First-principles data

We ran rev-vdW-DF2//r²SCAN+rVV10 on the removal of one surface atom as Mo(g) on initially bare Mo(110), after adsorbing 14.3 H per nm² (0.84 nm² cell) (remark: not checked against measurements; an upper bound) and found that its removal energy (at the easiest site found, with any ligands taken from the surface) is 8.37 eV.
When the removal of one surface atom as SiCl4(g) on mono-H-terminated Si(100)-(2×1) (one H bonded to each dimer atom) following adsorption of 5.1 HCl per nm² (1.18 nm² cell) is calculated with HSE06//r²SCAN+rVV10 (remark: not checked against measurements; a rebuilt layer, which a real surface needn't reach; an upper bound), the removal energy (at the easiest site found, with any ligands taken from the surface) is 1.98 eV.